Calculated properties

| compound | symmetry | functional | V/N [Å^3/atom] |
|---|---|---|---|
| GaGe₄As | P3m1, no. 156 | r2SCAN | 23 |
| SnGeSe₄ | I4̄, no. 82 | r2SCAN+rVV10 | 29 |
| ScSiS3 | R-3 | r2SCAN+rVV10 | 21 |
| YScAl6 | P4/mmm | r2SCAN | 18 |
| Zr₂Nb₃MoB₁₂ | P6/mmm, no. 191 | r2SCAN | 9 |
| SrLaZnGaSbAsO2 | R3m | r2SCAN+rVV10 | 22 |
| AgHg₂AlSe₄ | I4̄2m, no. 121 | HSE06+D3 | 26 |
| TiNb4V3O10 | C2/c | r2SCAN+U | 11 |
| BiHf4S3 | P-6m2 | r2SCAN | 19 |
| PoTe5 | Cmcm | rev-vdW-DF2 | 33 |
| ThZrGe₂NbN₇ | Cmm2, no. 35 | HSE06 | 14 |
| YBeSi | P-6m2 | r2SCAN | 18 |
| LiCdSb | F-43m | r2SCAN | 25 |
| Ti₂ZnO | P6₃/mmc, no. 194 | r2SCAN+rVV10 | 13 |
| InSi₂P | Pmn2₁, no. 31 | r2SCAN+rVV10 | 23 |
| BiAuO₂ | P2₁/m, no. 11 | r2SCAN | 18 |
| Ag₄CuI₅ | C2/m, no. 12 | r2SCAN+rVV10 | 31 |
| Cu₉Cd₃SnSb₃Se₁₂S | R3, no. 146 | HSE06 | 24 |
| MnFeAl₄N₆ | R3m, no. 160 | PBEsol | 10 |
| La₃Ga₃Cr₂O₁₂ | Ia3̄d, no. 230 | r2SCAN | 13 |
| Sc₆N₅ | C2/m, no. 12 | r2SCAN | 13 |
| Cs2Ir2AlAs2Se2 | P-4m2 | r2SCAN | 27 |
| Y3Cu8MgO16 | P1 | r2SCAN+U | 11 |
| LiNiGaAl | F4̄3m, no. 216 | r2SCAN | 12 |